Calculated properties

With PBEsol on HSE06 geometries, we obtain for the Ge_{Si}–Cu_{i} center in diamond cubic silicon in Fd-3m, #227 (charge 0, spin 1/2, about C2v symmetry, nucleus: Si with 4 Si at 2.36 to 2.39 Å and 1 Cu at 2.71 Å, 2.71 Å from the atom with the most spin) (remark: probably depends on the cell's size) a local spin population from Voronoi analysis of 0.012 electrons.
Calculations on a Zn atom (neighbours O at 1.88, 1.93 and 2.02 Å; nearest metal In at 2.79 Å; 2.87 Å from the defect) at an O vacancy holding one H (charge 0; as H on metal; the missing O was bonded to 2 In and 1 Zn; nearest metals Zn at 2.0 Å, In at 2.1 Å, In at 2.6 Å, Zn at 2.8 Å and Zn at 3.0 Å) in amorphous InZnO_x (In/Zn = 1/5) with LAK on r2SCAN geometries (remark: a learned potential made the glass; it may ionize in a larger cell; this form is never the stable one in HSE06) yield a s-orbital spin population in the atom's PAW sphere of 0.049 electrons, a p contribution to the atom's net spin in its projector augmented-wave (PAW) sphere of 0.062 electrons and a d-orbital spin population in the atom's PAW sphere of 0.009 electrons.
With r2SCAN+rVV10, we obtain for polar orthorhombic (Pca21) HfO2 with Al on 12.5% of the cation sites and W on 6.25% of the cation sites (stress-free, one quasi-random Hf26Al4W2O64 cell, uniform polarization reversal with the polar and spacer layers swapping roles) an average displacement of the anions with respect to the cations of 0.367 Å and a path-averaged Z* per anion of -1.93 e.
With r²SCAN, we obtain for interstitial Ni in monoclinic HfO2 in P21/c (net spin 1 μB at charge -1 and 0 μB at charge -2) (remark: one charge is never the lowest (negative U); this method missed its lab check) an E(1-/2-) - E_VBM of 4.12 eV and an E_CBM - E(1-/2-) of 0.46 eV.
With rev-vdW-DF2, we obtain for solid Dy(hfac)3(C4H6N2)2 (C4H6N2 has SMILES Cn1ccnc1) (molecular crystal, space group C2/c, 2 formula units per primitive cell, an ordered model of a disordered crystal) (remark: this method missed its lab check on differences between like compounds; the volume may be wrong, to judge by measurements) a ΔZPE of sublimation of -6.6 kJ mol⁻¹.
Calculations on the Al_{Ga}–In_{Ga} center in beta-gallium oxide in C2/m, #12 (charge 0, on the Ga site with 6 O at 1.94 to 2.07 Å, atom: Al with 6 O at 1.86 to 2.00 Å, part of the defect) with r²SCAN yield a QTAIM atomic charge of Al in the ground state of 2.53 e.
Calculations on the reaction O-Al(OMe)2* + H2O → O-Al(OH)(OMe)* + MeOH (co-reactant's ligand exchange; following O-H* + Al(OMe)3 → O-Al(OMe)2* + MeOH; the grafted Al is bonded to one O and one OH of the surface) on α-cristobalite SiO2(101) with 4.9 single silanols per nm² (1.63 nm² cell) with transition-state theory on r2SCAN+rVV10 (remark: this method missed its lab check on barriers; the products lie above the transition state) yield a log10(k/s⁻¹) from the adsorbed state at 100 °C of 8.3, a log10(k/s⁻¹) from the adsorbed state at 200 °C of 9.0, a log10(k/s⁻¹) from the adsorbed state at 300 °C of 9.5 and a log10(k/s⁻¹) from the adsorbed state at 400 °C of 9.8.
With HSE06-D3(BJ)//r2SCAN+rVV10, we obtain for the reaction H2S(g) → SH* + H* (dissociative adsorption; SH goes to the Ga atom and H to the P atom) at two bonded surface atoms (bare Ga and bare P) on bare (110) face of GaP (1.25 nm² cell) (remark: its k-points omit Γ, so the gap may be too wide) a calculated gap between the highest occupied and lowest unoccupied levels of the unreacted thin slab (surface states included) of 2.34 eV, a position of the slab's highest filled level on the vacuum scale prior to the reaction step of -6.03 eV, an E_LUMO − E_vac of the slab before reaction of -3.69 eV, a calculated band gap E_g of the thin slab with surface states at the transition-state geometry of 2.40 eV and a calculated band gap of the thin slab with adsorbed products (surface states included) of 2.37 eV.
Calculations on the point defect Br_{S} in 3R-molybdenum disulfide in R3m, #160 (on the 3a site with 3 Mo neighbours at a mean 2.40 Å) with HSE (remark: this method missed its lab check) yield a highest stable charge state of 1 e.
With transition-state theory on r2SCAN+rVV10, we obtain for a single F adatom on Mo(211) (remark: this method missed its lab check on barriers; the slab's magnetism may be an artefact) a surface-diffusion hop rate per path, lowest-barrier direction, 25 °C of 100000 s⁻¹, a surface-diffusion hop rate per path, lowest-barrier direction, 100 °C of 3.8e+06 s⁻¹, a surface-diffusion hop rate per path, lowest-barrier direction, 250 °C of 2.4e+08 s⁻¹ and a surface-diffusion hop rate per path, lowest-barrier direction, 400 °C of 2.4e+09 s⁻¹.
With collision-limit rate theory on r2SCAN-D4//ωB97X-D3(BJ), we obtain for the gas-phase formation of ScBrCl2 and HCl from ScCl3 and HBr by protonolysis (remark: the same calculation in ωB97M-V missed its lab check on rates; no saddle was found, and the real rate may be far lower) a log10 k_∞ at 100 °C (upper limit, k_∞ in cm³ molecule⁻¹ s⁻¹) of -9.6, a log10 k_∞ at 200 °C (upper limit, k_∞ in cm³ molecule⁻¹ s⁻¹) of -9.6, a log10 k_∞ at 300 °C (upper limit, k_∞ in cm³ molecule⁻¹ s⁻¹) of -9.5 and a log10 k_∞ at 400 °C (upper limit, k_∞ in cm³ molecule⁻¹ s⁻¹) of -9.5.
Calculations on interstitial Ru in alpha-Al2O3 in R-3c (charge +3, spin 1/2, about C1 symmetry, nucleus: O with 3 Al at 1.86 to 2.08 Å and 1 Ru at 1.93 Å, 1.93 Å from the atom with the most spin) with r2SCAN on HSE06 geometries yield a ¹⁷O nuclear quadrupole coupling e²Qq/h of 4.17 MHz and a local spin population from Voronoi analysis of 0.043 electrons.
Calculations on Co on Mo's site in 2H-MoTe2 in P63/mmc with r2SCAN+rVV10 with HSE06 band edges (remark: a charge may not be stable; a further charge may be stable; this method missed its lab check) yield a lower end of the stable charge-state range of -2 e.
With r2SCAN with HSE06 band edges, we obtain for the point defect P_{Sn} in inverse spinel zinc orthostannate in P4_122, #91 (remark: this method missed its lab check) a highest stable charge state of 1 e and a lower end of the stable charge-state range of 0.00 e.
Calculations on the W_{In}–Vac_{Ga} center in IGZO in P2/m, #10 (with its cations ordered, on the In site with 6 O neighbours at a mean 2.19 Å, net spin 0 μB at charge 0 and 1 μB at charge -1, in a metastable form at charge 0) with HSE (remark: the same atoms are lower as another defect; from an extrapolated curve; such values missed their lab check) yield a Franck–Condon shift d_FC in charge state -1, from the geometry of charge state 0 of 1.14 eV and a dimensionless Huang–Rhys coupling constant S for the defect relaxing in charge state -1 from its charge 0 geometry of 47.
Calculations on the band of the bend of SiH bonded to three Ge (2 modes per cell) at the reacting site before the step Si-H* + Hf(NEtMe)4 → Si-Hf(NEtMe)3* + HNEtMe on Si0.5Ge0.5(100)-(2×1), with one H on each dimer atom (1.2 nm² cell) with r2SCAN+rVV10 (remark: one random arrangement of the alloy) yield a min. harmonic freq. in the band of 608 cm-1 and a harmonic vibrational frequency of the band's highest mode of 614 cm-1.
With r2SCAN on HSE06 geometries, we obtain for the point defect Ni_{B} in boron nitride in F-43m, #216 (charge -1, spin 1, about Cs symmetry, nucleus: B with 4 N at 1.49 to 1.59 Å, 2.56 Å from the atom with the most spin) (remark: in a test radical the isotropic part was over 25% off the all-electron value) an a_iso(¹¹B) of 3.97 MHz and an A_dip(¹¹B) (A∥ = A_iso + 2A_dip) of 1.22 MHz.
With RPBE//rev-vdW-DF2, we obtain for the reaction NH* + O* → OH* + N* on Al/Cu-terminated θ-CuAl2(101) an E_TS − E_IS, with the reactants adsorbed separately as the initial state of 1.28 eV.
With PBE0-D3(BJ)//ωB97X-D3(BJ), we obtain for the gas-phase abstraction Ir(MeCp)(chd) + F → Ir(cyclo[CH2CHCHCHCHCH])(MeCp) + HF (chd: 1,3-cyclohexadiene) (remark: the same calculation in ωB97M-V missed its lab check on transition metals' reaction enthalpies) a Δ_rH(298 K) of -187.9 kJ mol⁻¹.
With harmonic transition-state theory on optB88-vdW//rev-vdW-DF2, we obtain for the reaction Al(CH3CH(CH2)CH3)(iPr-amd)* → Al(CH3CH(CH2)CH3)* + iPr-amd* on Al/Cu-terminated η2-CuAl(001) (axes b < c < a) (iPr-amd: N,N'-diisopropylacetamidinate) (remark: the same calculation in rev-vdW-DF2 missed its lab check on barriers) a lg(k_fwd/s⁻¹) at 200 °C of 3.1, a lg(k_fwd/s⁻¹) at 300 °C of 5.1, a lg(k_fwd/s⁻¹) at 400 °C of 6.4 and a log₁₀(k_−1/s⁻¹), reverse step, per site with θ = 1 for each reacting adsorbate, T = 300 °C of 5.7.
With HSE06 on r2SCAN geometries, we obtain for a Ga atom (bonded to 4 O; 3.05 Å from the defect) at an O vacancy with one H 3.6 Å away (charge -1; as H on metal; the missing O was bonded to 1 Ga and 3 Zn; the metals nearest to the vacant site are Zn at 1.2 Å, Ga at 1.6 Å, Zn at 2.4 Å, Ga at 3.0 Å and Ga at 3.5 Å) in amorphous multicomponent oxide with In, Ga and Zn cations in a mole ratio of 1:3:2 (remark: such values missed their lab check; a learned potential made the glass; metals trap two of the electrons, and in HSE06 such forms are almost never as stable as charge +1) a ⁷¹Ga C_Q of -18.9 MHz.
With r²SCAN, we obtain for an In atom (bonded to 6 O; 3.24 Å from the defect) at two interstitial H from a split H2 (charge 0; as one H on metal and a hydroxyl; the metals nearest to either H are In at 1.7 Å, In at 2.7 Å, In at 2.8 Å, In at 2.9 Å and In at 3.2 Å) in amorphous-phase In2O3 (remark: such values missed their lab check, which had only other elements; a learned potential made the glass; includes a lasting rearrangement of the glass) a C_Q(¹¹⁵In) of -279 MHz and an electric field gradient asymmetry parameter of 0.23.
Calculations on a C atom (bonded to 2 H, C and Ga; one of 2 alike) of intact adsorbed GaEt3 on clean AlN(10-10) slab (coverage 1.08 per nm²) with HSE06 ΔSCF on r2SCAN+rVV10 geometries (remark: its lab check passed, but had no case like this; at best metastable, as a reacted form is lower) yield a BE(C 1s) relative to E_vac of the surface prior to adsorption (single-line experimental calibration) of 288.83 eV.
With r2SCAN on HSE06 geometries, we obtain for N on O's site next to Si on Zr's site in monoclinic ZrO2 in P21/c (charge +2, spin 1/2, on the O site with 3 Zr at a mean 2.09 Å, about C1 symmetry, nucleus: Si with 4 O at 1.71 to 1.79 Å and 1 N at 1.84 Å, part of the defect, 1.84 Å from the atom with the most spin) (remark: the isotropic part lacks core polarization) an A_iso(²⁹Si) of 24.7 MHz and a ²⁹Si anisotropic HFCC A_aniso (A∥ = A_iso + 2A_aniso) of -0.63 MHz.